Simulation summary

HfTiGe2C4 (P3m1)
functional: HSE06
computed energy band gap: 2.0 eV